DFT results

GFN1-xTB (tight binding) run on TaWMo2Se8 (space group Pmm2, #25), +1% (010) biaxial strain finished: V/N = 19 Å³/atom
HSE06@PBE run on ordered W0.75Mo0.25Te2 (space group P-6m2, #187), +2.4% strain along [11-20], no Poisson relaxation finished: calculated direct gap Eg,dir = 1.333 eV
DFT-PBE run on Sc3Ga2AlN6 (space group Cm, #8) finished: ΔHf = -1.1 eV atom⁻¹
DFT-PBE run on ZrVBi3Sb (space group Pnnm, #58) finished: magnetization M = 0.2 Bohr magnetons per atom
DFT-PBE run on WMoO6 (space group Fm-3m), -1.2% biaxial strain in the (001) plane finished: E_strain = 6.205 meV atom⁻¹, average in-plane stress (σxx + σyy)/2 (tensile > 0) = -7.632 GPa
DFT-PBEsol run on FeIrPtNi (space group P2/m) (remark: not the ground state) finished: volumetric mass density = 16.00 g/cm³, mean nearest-neighbour distance = 2.606 angstrom, lattice parameter along the a axis = 4.476 angstrom, lattice parameter b = 2.671 angstrom, lattice constant c = 4.624 angstrom, conventional unit-cell parameter β = 109.6 deg
DFT-PBE run on RhCo6Ni5 (space group P3m1, #156), [0001] axis strained uniaxially by +0.8% finished: V/N = 11 Å³/atom
DFT (r2SCAN) run on tetragonal BaC2 (space group I4/mmm, #139) finished: V/N = 23 Å³/atom
DFT (r2SCAN) run on Ba2TiRuO6 (space group Fm-3m) finished: mean density of states in a window of roughly ±0.2 eV centred on EF = 0.218 states/eV per atom, spin polarisation in the vicinity of the Fermi level = -100 %, largest on-site spin moment = 1.442 μ_B
DFT-PBEsol run on TaN (space group P63mc) finished: ΔHf = -0.9 eV atom⁻¹ [experiment: TaN (hexagonal): formation enthalpy = -251 kJ/mol, or -1.3 eV/atom (298 K)]
DFT-PBEsol run on YAuO3 (space group R32, #155), at the lattice parameters of YInO3 finished: mean density of states in a window of roughly ±0.2 eV centred on EF = 0.924 states/eV per atom
DFT-PBE run on PtPdSi4 (space group R-3m, #166), under +3% shear between [1-100] and [0001] (remark: doubtful) finished: E_strain = -0.739 meV atom⁻¹
rev-vdW-DF2 run on Ta5AlC6 (space group Pmmm, #47) (remark: doubtful: it includes the strain energy of another functional's geometry) finished: ΔHf = -0.5 eV atom⁻¹
GW (G0W0@PBE) run on ZnWO4 (space group F-43m, #216) finished: calculated direct gap Eg,dir = 6.954 eV
HSEsol run on CuGaI4 (space group I-4, #82), +1.5% (001) biaxial strain finished: calculated direct gap Eg,dir = 2.906 eV
hybrid DFT (HSE06) run on marcasite FeS2 (space group Pnnm, #58), +2% (001) biaxial strain finished: calculated Eg = 2.0 eV
DFT (LDA) run on CaLa2TiO6 (space group P2_1/c, #14), +1.5% strain along [010], no Poisson relaxation finished: E_strain = 2.156 meV atom⁻¹, uniaxial tensile stress (negative in compression) = 3.483 GPa
SevenNet-0 (machine-learned potential) run on Nb3W3C2N4 (space group Cm, #8) finished: polycrystalline shear modulus in the Voigt-Reuss-Hill approximation = 52.21 GPa, modulus of elasticity (Hill average) = 144.8 GPa, Voigt-Reuss-Hill Poisson ratio ν_VRH = 0.387, longitudinal acoustic velocity (polycrystalline average) = 4.928 km/s, transverse wave speed cT in a polycrystalline solid = 2.119 km/s, Debye temperature derived from elastic moduli = 322.1 K
DFT-PBE run on AlNbO4 (space group Cmmm, #65) finished: bulk elastic modulus = 205 GPa
r2SCAN+D3(BJ) run on Sb2SeTe2, sheet (remark: doubtful) finished: electron affinity = 4.2 eV
DFT (LDA) run on HfTe2 (space group P-3m1, #164), -2% (0001) biaxial strain finished: mean density of states in a window of roughly ±0.2 eV centred on EF = 0.329 states/eV per atom, mean Fermi speed = 5.731 10⁵ m/s
hybrid DFT (HSE06) run on Sn2GeSiO8 (space group P1, #1) (remark: doubtful: it includes the strain energy of another functional's geometry) finished: relative energy E_rel (reference: P2/m ordering) = -12.70 meV atom⁻¹
PW91 run on MnSb (space group P6_3/mmc, #194), at 7.5 gigapascals finished: mean density of states in a window of roughly ±0.2 eV centred on EF = 1.279 states/eV per atom, mean Fermi speed = 2.296 10⁵ m/s, spin polarisation in the vicinity of the Fermi level = -59.24 %, largest on-site spin moment = 2.044 μ_B [experiment: MnSb (NiAs type, P63/mmc) at ambient pressure: ordered moment = 3.3 μB (powder, for Mn, 293 K, magnetic form factor extrapolated to zero scattering vector, neutron diffraction)]
DFT-PBEsol run on Li2GeO3 (space group Cmc2_1, #36), -0.8% (001) biaxial strain finished: E_strain = 0.618 meV atom⁻¹, average in-plane stress (σxx + σyy)/2 (tensile > 0) = -1.091 GPa